Calculated properties

PtNiSe4 (space group P2/m) by r²SCAN+D3(BJ) -> lowest optical phonon at the zone centre (negative if imaginary) 107.0 cm⁻¹